Simulation summary

PET-OMat-S (machine-learned potential) predicts that monoclinic La2Mn2CGe2 (C2/m) has a K0 of 77 GPa.
DFT-PBEsol gives orthorhombic TiCoNiCu (Pmmm) a K0 of 207 GPa.
PET-OMAD-S (machine-learned potential) predicts that hexagonal Ti4CdSiC2 (P-6m2) (constrained to the Ti4InSiC2 lattice) has a K0 of 131 GPa.
DFT-r2SCAN predicts that Ca2Zn2GeSn (P-6m2) has a K0 of 51 GPa.
DFT-HSE06 gives tetragonal Ta2In (I4/mmm) a K0 of 155 GPa.
GFN1-xTB (tight binding) predicts that Cu7Ag (Fm-3m) has a K0 of 82 GPa.
DFT-PBEsol gives tetragonal Y4BiS3 (I4/mmm) a K0 of 85 GPa.
SevenNet-0 (machine-learned potential) gives trigonal CaPb2S3 (P-3m1) (constrained to the CaSn2S3 lattice) a K0 of 63 GPa.